Crystal; Case; Functional; Remark; Mean length of its Hf-O bonds to the surface (before the kick) [Å]; Length of its F-Hf bond to the surface (before the kick) [Å]; Hf-F bond length within the group (before the kick) [Å]; Total Bader charge of the group (before the kick) [e]; Bader charge of the kicked Hf (before the kick) [e]; Mean Bader charge of the Hf bonded to it (before the kick) [e]
amorphous HfO2 with 6.7 OH per nm², then modified (OH replaced by F: 5.0 per nm²); recoil ejection of HfF from the surface, kick along the outward normal to the group HfF as a whole with ligands that it shared with its neighbours, which has 5 Hf-O and 1 F-Hf bonds to the surface and whose Hf lies 4.36 Å below the highest atom, 1.19 nm² cell at 0 K; r2SCAN; a learned potential made the glass; 2.11; 2.38; 1.99; 1.91; 2.64; 2.67